According to HSE06 hybrid DFT, NaLi3Be2S4 [Cm] (remark: doubtful: it includes the strain energy of another functional's geometry) has an energy of mixing from Na2BeS2 and Li2BeS2 in the Ibam structure of 16.72 meV/atom.